The band of the symmetric C-H stretch of CH3 bonded to Si (one mode per cell) at the reacting site after the step O-H* + SiMe2(NMe2)2 → O-SiMe(NMe2)2* + CH4 on OH-terminated α-cristobalite SiO2(101) with 4.9 single Si-OH groups per nm² (computational cell 1.6 nm² in area) was studied in GGA-PBEsol (remark: not checked against measurements; the product may have lower forms; rough, from few k-points), where its infrared band strength per cell, summed over the two in-plane axes equals 1.0 km/mol.
Within rev-vdW-DF2, Pt(cod) adsorbed on Si-terminated PtSi(011) (axes b < a < c) (cod: 1,5-cyclooctadiene) is found to have a nearest surface Si distance from adsorbate Pt of 2.35 Å, a minimum Pt-Pt bond length between adsorbate and surface of 2.80 Å, a longest Pt-C bond length in the adsorbate of 2.25 Å and a largest C-C bond length inside the adsorbate of 1.55 Å.
dissociation of adsorbed cyclo[CH2CH2CH2CH2CHCH] into cyclo[CH2CH2CH2CHCHCH]* and H* on Ru(0001) was studied in optB88-vdW//rev-vdW-DF2 (remark: the same calculation in rev-vdW-DF2 missed its lab check), where its activation energy (E_a) relative to the adsorbed reactant state equals 0.17 eV and its transition-state energy relative to the gas-phase reactant equals -1.20 eV.
A Zn atom (bonded to 3 O; to 4 O without the defect; 1.74 Å from the defect) at an O vacancy (charge 0; the missing O was bonded to 1 In and 3 Zn; nearest metals In at 1.3 Å, Zn at 1.7 Å, Zn at 2.4 Å, Zn at 2.6 Å and Zn at 3.5 Å) in amorphous In-Zn oxide (In:Zn = 1:2) was studied in r2SCAN meta-GGA (remark: not checked against measurements; a learned potential made the glass; with the core hole its sign may differ), where its initial-state contribution to the Zn 1s binding energy shift from the average over Zn atoms in the defect-free film equals 0.94 eV and its initial-state ΔBE(Zn 1s) vs. the same atom without the defect equals 0.82 eV.
Within r2SCAN+rVV10, the reaction Si-O + NH3 → Si-NH2 + H-O of one molecule with one Si-O bond in organosilicate glass (SiCOH) with one methyl group to three Si (modelled as Si30C10O55H30) (at one 1.63 Å bond picked for a low transition state, with the attacked Si bonded to 4 O, and the leaving O to 2 Si at an angle of 126° to the bond, in the product) (remark: the glass is a bond-switching model) is found to have a partial charge of the attacked silicon from Bader analysis of 3.22 e, a net Bader charge on the departing O of -1.53 e, a Bader charge on the N atom of the molecule of -1.60 e and a Bader charge q(H) of the transferred atom of 0.66 e.
Within CCSD(T)//ωB97X-D3(BJ), the abstraction SiBr4(g) + SiH3(g) → SiBr3(g) + SiH3Br(g) is found to have a Δ_rH(298 K) of -13.3 kJ/mol.
gallium-doped 4H-SiC (P6_3mc) with [Ga_Si] = 7.6×10²⁰ cm⁻³ (1.56% of that sublattice) (neutral dopant in a periodic supercell, hexagonal site with 4 C neighbors, undoped r2SCAN lattice parameters, 3m site symmetry, without SOC) was studied in r2SCAN meta-GGA (remark: not checked against measurements; another form is close in energy, and other methods may prefer it), where its E_F depth below E_V (undoped host in the RBA, same hole density p) equals 0.135 eV and its rigid-band DOS at E_F of the host at the same p-type carrier concentration equals 8.5e+21 per eV per cm³.
the gas-phase protolysis Ru(C2H5)Cp(CO)2 + HN(CH3)2 → Ru(N(CH3)2)Cp(CO)2 + C2H6 was studied in PBE0-D3(BJ)//ωB97X-D3(BJ) (remark: the same calculation in ωB97M-V missed its lab check on activation energies), where its H(TS) − H(separated reactants) at 298 K on the singlet (S = 0) surface equals 208.7 kJ/mol.